Computed values

According to r2SCAN with HSE06 band edges, interstitial Li in FeSi-type RuSi in P213 (remark: an unsure finite-size correction; a lower state may be missing; spin-orbit coupling matters here, and is left out; a level near a band edge may be too shallow; may be too deep; only probably shallow; this method missed its lab check) has an ε(0/+) − E<sub>v</sub> of 0.65 eV and an E<sub>c</sub> − ε(0/+) of 0.09 eV.
According to DD-RSH-CAM, K on Al's site in GaAlSb2 in P-4m2 (an ordered alloy) (remark: spin-orbit coupling matters here, and is left out; may be too deep) has an ε(-/0) − E<sub>v</sub> of 0.35 eV, an E<sub>c</sub> − ε(-/0) of 0.81 eV, an ε(2-/-) − E<sub>v</sub> of 0.59 eV and an E<sub>c</sub> − ε(2-/-) of 0.57 eV.
At the HSE06 on r2SCAN geometries level, an additional molybdenum atom in the amorphous As<sub>2</sub>Se<sub>3</sub> matrix (mean over the most stable site of each cell) (remark: not checked against measurements; a learned potential made the glass; the guest binds to a flaw of the glass in some cells) shows an ε(+/2+) − E<sub>v</sub> of 0.48 eV and an ε(0/+) − E<sub>v</sub> of 1.04 eV.
According to DFT-HSE06, a magnesium dopant on a germanium site in α-quartz germanium dioxide in P3<sub>1</sub>21 (total magnetization 4 μB (charge +2) and 3 μB (charge +1), defect in a metastable atomic configuration at charges +2 and +1) (remark: the same atoms are lower as another defect) has an ε(+/2+) − E<sub>v</sub> of 0.55 eV and an E<sub>c</sub> − ε(+/2+) of 5.03 eV.
According to DD-r2SCAN, an interstitial carbon atom in silicon (spin magnetic moments of 1 and 0 μB in charge states +1 and 0, respectively) has an ε(0/+) − E<sub>v</sub> of 0.33 eV and an E<sub>c</sub> − ε(0/+) of 0.82 eV. Experimentally, Si (Fd-3m) has a defect level above the valence band of 0.27 eV (for C, interstitial C, donor (+/0)) and a defect level below the conduction band of 0.9 eV (for C, donor (+/0), interstitial).
At the DFT-HSE06 level, a vacancy of Ge next to interstitial O in diamond-cubic Ge in Fd-3m (net spin 1 μB at charge -1 and 0 μB at charge -2) shows an ε(2-/-) − E<sub>v</sub> of 0.59 eV and an E<sub>c</sub> − ε(2-/-) of 0.20 eV.
According to r2SCAN+rVV10+SOC, substitutional Fe on the Zr site in freestanding 1T-ZrS<sub>2</sub> monolayer (remark: such values missed their lab check) has an ε(-/+) − E<sub>v</sub> of 0.32 eV, an E<sub>c</sub> − ε(-/+) of 1.18 eV and an ε(+1/-1) − E<sub>vac</sub> of -6.44 eV.
According to r2SCAN with HSE06 band edges, an interstitial phosphorus atom in ordered Mg<sub>0.5</sub>Zn<sub>0.5</sub>O in Pmc2<sub>1</sub> (chemically ordered alloy) (remark: a lower state may be missing; an unsure finite-size correction; the host's gap may be too narrow) has an ε(+/3+) − E<sub>v</sub> of 2.42 eV and an E<sub>c</sub> − ε(+/3+) of 1.44 eV.
At the DFT-HSE06 level, a lanthanum dopant on a zirconium site in zircon-type ZrSiO<sub>4</sub> (remark: less sure for a partly filled d or f shell; a lower state may be missing; the host's gap may be too narrow; not checked against measurements) shows an ε(-/+) − E<sub>v</sub> of 0.48 eV and an E<sub>c</sub> − ε(-/+) of 5.98 eV.
According to DFT-r2SCAN, Mg on Si's site next to Ti on Si's site in beta-Si3N4 in P63/m (in its lowest form at each charge) (remark: its two charges lie on unlike sites or axes; not checked against measurements) has an ε(-/0) − E<sub>v</sub> of 0.19 eV, a pressure coefficient of ε(0/-1) − E<sub>V</sub> of 19 meV/GPa and a d[E<sub>C</sub> − ε(0/-1)]/dP of -5 meV/GPa.
At the DD-RSH-CAM level, a carbon dopant on a sulfur site in zincblende zinc sulfide (remark: a charge may not be stable) shows an ε(-/0) − E<sub>v</sub> of 1.58 eV and an E<sub>c</sub> − ε(-/0) of 2.51 eV.
At the DD-r2SCAN level, Na on Ca's site in CaF2 in Fm-3m (net spin 2 μB at charge +1 and 1 μB at charge 0) shows an ε(0/+) − E<sub>v</sub> of 2.70 eV and an E<sub>c</sub> − ε(0/+) of 10.06 eV.
At the DFT-HSE06 level, a ruthenium dopant on an indium site in indium phosphide (most favourable atomic arrangement for each defect charge) shows an ε(0/+) − E<sub>v</sub> of 0.86 eV, a pressure coefficient of ε(+1/0) − E<sub>V</sub> of -8 meV/GPa and a d[E<sub>C</sub> − ε(+1/0)]/dP of 96 meV/GPa.
According to HISS, a selenium dopant on an oxygen site in zinc oxide (spin magnetic moments of 0 and 1 μB in charge states +2 and +1, respectively) (remark: this method missed its lab check) has an ε(+/2+) − E<sub>v</sub> of 0.74 eV and an E<sub>c</sub> − ε(+/2+) of 2.72 eV.
According to DFT-r2SCAN, As on Si's site next to a vacancy of Si in 4H-SiC in P63mc (in its lowest form at each charge) (remark: the spin is unsure; not checked against measurements) has an ε(2-/-) − E<sub>v</sub> of 1.99 eV, a pressure coefficient of ε(-1/-2) − E<sub>V</sub> of 6 meV/GPa and a d[E<sub>C</sub> − ε(-1/-2)]/dP of -3 meV/GPa.
At the DFT-HSE06 level, Rh on Sc's site in cubic Sc2O3 in Ia-3 (on the 8a site with 6 O neighbours at a mean 2.12 Å) (remark: less sure for a partly filled d or f shell; a charge may not be stable; the host's gap may be too narrow) shows an ε(4-/2-) − E<sub>v</sub> of 5.41 eV and an E<sub>c</sub> − ε(4-/2-) of 0.30 eV.
According to DD-r2SCAN, Mn on C's site in C in Fd-3m (net spin 2 μB at charge +1 and 1 μB at charge 0) has an ε(0/+) − E<sub>v</sub> of 1.63 eV and an E<sub>c</sub> − ε(0/+) of 3.96 eV.
At the DFT-r2SCAN level, the complex formed by an oxygen-site vacancy and a magnesium dopant on a hafnium site in monoclinic hafnium oxide in P2<sub>1</sub>/c (on O bonded to 3 Hf at 2.08 Å on average, magnetization 1 μB per cell at charge +1 and 0 μB per cell at charge 0) (remark: one charge is never the lowest (negative U); this method missed its lab check) shows an ε(0/+) − E<sub>v</sub> of 0.08 eV and an E<sub>c</sub> − ε(0/+) of 4.51 eV.
According to DD-r2SCAN, a bismuth dopant on a lanthanum site in hexagonal lanthanum oxide in P-3m1 (spin magnetic moments of 1 and 0 μB in charge states -1 and -2, respectively) (remark: one charge is never the lowest (negative U); the same atoms are lower as another defect) has an ε(2-/-) − E<sub>v</sub> of 4.21 eV and an E<sub>c</sub> − ε(2-/-) of 1.82 eV.
At the DFT-r2SCAN level, S on O's site next to a vacancy of Ga in beta-Ga2O3 in C2/m (on the Ga site with 4 O neighbours at a mean 1.84 Å and the O site with 3 Ga neighbours at a mean 1.87 Å, net spin 1 μB at charge 0 and 0 μB at charge -1) (remark: the same atoms are lower as another defect; this method missed its lab check) shows an ε(-/0) − E<sub>v</sub> of 2.15 eV and an E<sub>c</sub> − ε(-/0) of 0.87 eV.
At the DFT-HSE06 level, a tungsten dopant on an aluminum site in alpha-alumina in R-3c (spin magnetic moments of 0 and 1 μB in charge states -3 and -4, respectively) (remark: one charge is never the lowest (negative U); an unsure charge correction; a lower state was found) shows an ε(4-/3-) − E<sub>v</sub> of 7.32 eV and an E<sub>c</sub> − ε(4-/3-) of 0.79 eV.
According to DD-RSH-CAM, a platinum dopant on a zirconium site in ordered Hf<sub>0.5</sub>Zr<sub>0.5</sub>O<sub>2</sub> in Cmmm (remark: spin-orbit coupling matters here, and is left out; less sure for a partly filled d or f shell; a charge may not be stable) has an ε(-/0) − E<sub>v</sub> of 3.86 eV, an E<sub>c</sub> − ε(-/0) of 2.66 eV, an ε(2-/-) − E<sub>v</sub> of 4.01 eV and an E<sub>c</sub> − ε(2-/-) of 2.51 eV.
According to DFT-HSE06, a silver dopant on a hafnium site in CdI2-type hafnium disulfide (remark: less sure for a partly filled d or f shell) has an ε(-/0) − E<sub>v</sub> of 0.34 eV and an E<sub>c</sub> − ε(-/0) of 1.53 eV.
At the rev-vdW-DF2 level, Co atom adsorbed on the surface of a freestanding 1T-SnS<sub>2</sub> monolayer (remark: at one charge the adatom has sunk in, nearly as a split interstitial; such values missed their lab check) shows an ε(+/2+) − E<sub>v</sub> of -0.55 eV, an E<sub>c</sub> − ε(+/2+) of 2.04 eV and an ε(+2/+1) − E<sub>vac</sub> of -7.50 eV.